Calculated properties

According to B2GP-PLYP-D3(BJ)//ωB97X-D3(BJ), the gas-phase dissociative ionization e⁻ + MnCp(CO)(OH2) → Mn(CO)(OH2) + Cp⁺ + 2 e⁻ (remark: not checked against measurements; a ground state's spin is unsure; spin-contaminated) has a reaction threshold energy from thermochemistry at 0 K of 11.75 eV. According to CCSD(T)//ωB97X-D3(BJ), the gas-phase dissociative ionization e⁻ + CoMe(CO)3 → Co(CO)3 + CH3⁺ + 2 e⁻ (remark: not checked against measurements; some of this molecule's thresholds have a large triples correction; a ground state's spin is unsure; spin-contaminated) has a reaction threshold energy from thermochemistry at 0 K of 11.95 eV. At the PBE0-D3(BJ)//ωB97X-D3(BJ) level, the gas-phase electron-impact dissociative ionization Mn(NH2)(CO)3 + e⁻ → CO⁺ + Mn(NH2)(CO)2 + 2e⁻ (remark: not checked against measurements; a ground state's spin is unsure) shows a reaction threshold energy from thermochemistry at 0 K of 15.00 eV. At the r2SCAN-D4//ωB97X-D3(BJ) level, the gas-phase dissociative ionization e⁻ + TiH(vinyl)3 → Ti(vinyl)3⁺ + H + 2 e⁻ (remark: not checked against measurements) shows a reaction threshold energy from thermochemistry at 0 K of 8.56 eV. According to B2GP-PLYP-D3(BJ)//ωB97X-D3(BJ), the gas-phase dissociative ionization e⁻ + S(NMe2)2 → S(NMe2) + NMe2⁺ (rearranged) + 2 e⁻ (remark: not checked against measurements) has a reaction threshold energy from thermochemistry at 0 K of 7.73 eV. According to PBE0-D3(BJ)//ωB97X-D3(BJ), the gas-phase dissociative ionization e⁻ + MnCp(CO)(NCMe) → Mn(CO)(NCMe) + Cp⁺ + 2 e⁻ (NCMe: acetonitrile) (remark: not checked against measurements; a ground state's spin is unsure) has a reaction threshold energy from thermochemistry at 0 K of 11.10 eV. At the r2SCAN-D4//ωB97X-D3(BJ) level, the gas-phase dissociative ionization e⁻ + Cu(nacnac)(C2H4) → Cu(C2H4) + nacnac⁺ (rearranged) + 2 e⁻ (nacnac: N,N'-dimethyl-2,4-pentanediiminato) (remark: not checked against measurements) shows a reaction threshold energy from thermochemistry at 0 K of 9.49 eV. According to B2GP-PLYP-D3(BJ)//ωB97X-D3(BJ), gas-phase e⁻ + WOCl4(C5H5N) → [WCl4(C5H5N)]⁺ + O + 2 e⁻ (py: pyridine) (remark: not checked against measurements) has a reaction threshold energy from thermochemistry at 0 K of 13.29 eV. According to B2GP-PLYP-D3(BJ)//ωB97X-D3(BJ), the gas-phase dissociative electron attachment e⁻ + BPhCl2 → BCl2 + Ph⁻ (remark: not checked against measurements) has a reaction threshold energy from thermochemistry at 0 K of 4.07 eV. According to B2GP-PLYP-D3(BJ)//ωB97X-D3(BJ), the gas-phase dissociative electron attachment e⁻ + WCl5(py) → WCl4(py) + Cl⁻ (py: pyridine) (remark: not checked against measurements) has a reaction threshold energy from thermochemistry at 0 K of -0.61 eV. At the B2GP-PLYP-D3(BJ)//ωB97X-D3(BJ) level, gas-phase negative ion formation via e⁻ + SeH(NiPr2) → Se(NiPr2) + H⁻ (remark: not checked against measurements) shows a reaction threshold energy from thermochemistry at 0 K of 1.96 eV. According to B2GP-PLYP-D3(BJ)//ωB97X-D3(BJ), the gas-phase dissociative electron attachment e⁻ + SbMe2(OiPr) → SbMe(OiPr)⁻ + CH3 (remark: not checked against measurements) has a reaction threshold energy from thermochemistry at 0 K of 1.48 eV.